{"compound": "Sb2TaNbTe8", "system": "sheet", "method": "PBE", "remark": "doubtful: it includes the strain energy of another functional's geometry", "formation energy from the elements [eV/atom]": -0.09}
{"compound": "wurtz-stannite AgCd2GaS4", "method": "PBEsol", "formation energy from the elements [eV/atom]": -0.58}
{"compound": "Ba2TiRuO6", "space_group": "P4/mmm, tetragonal", "method": "PBEsol", "formation energy from the elements [eV/atom]": -2.56}
{"compound": "AlW2", "space_group": "Fmmm, orthorhombic", "method": "MACE-MPA-0 (machine-learned potential)", "formation energy from the elements [eV/atom]": 0.02}
{"compound": "Li3HgB4C4", "space_group": "P2/m", "method": "PBE", "formation energy from the elements [eV/atom]": -0.12}
{"compound": "YCuAl", "space_group": "P-62m, hexagonal", "method": "LAK", "remark": "doubtful: it includes the strain energy of another functional's geometry", "formation energy from the elements [eV/atom]": -0.44}
{"compound": "Bi2FeAlO6", "space_group": "C2/m, monoclinic", "method": "rSCAN", "remark": "doubtful: it includes the strain energy of another functional's geometry", "formation energy from the elements [eV/atom]": -1.70}
{"compound": "HfNb6N7", "space_group": "R-3m, rhombohedral", "method": "PBE", "remark": "doubtful: it includes the strain energy of another functional's geometry", "formation energy from the elements [eV/atom]": -1.29}
{"compound": "ordered Sr0.5Ca0.5HfO3", "space_group": "I-42m, tetragonal", "method": "PBEsol", "remark": "doubtful: it includes the strain energy of another functional's geometry", "formation energy from the elements [eV/atom]": -3.48}
{"compound": "Ti2ZrC3", "space_group": "P-3m1", "method": "PBE", "formation energy from the elements [eV/atom]": -0.85}
{"compound": "Fe6CoMnNi2", "space_group": "P4mm, tetragonal", "method": "rSCAN", "remark": "doubtful: it includes the strain energy of another functional's geometry", "formation energy from the elements [eV/atom]": 0.09}
{"compound": "sodium thioarsenite", "space_group": "R3c, rhombohedral", "method": "PBEsol", "formation energy from the elements [eV/atom]": -0.85}
{"compound": "ordered W0.5Mo0.5O3", "space_group": "Pmm2, orthorhombic", "method": "WC", "formation energy from the elements [eV/atom]": -2.08}
{"compound": "VWGe4", "space_group": "Pmc2_1, orthorhombic", "method": "PET-OMat-S (machine-learned potential)", "formation energy from the elements [eV/atom]": -0.03}
{"compound": "GaAlBN3", "space_group": "P63mc", "method": "optB88-vdW", "remark": "doubtful: it includes the strain energy of another functional's geometry", "formation energy from the elements [eV/atom]": -0.50}
{"compound": "FeCoNi2B2", "space_group": "Fmm2, orthorhombic", "method": "LDA", "remark": "doubtful: it includes the strain energy of another functional's geometry", "formation energy from the elements [eV/atom]": -0.30}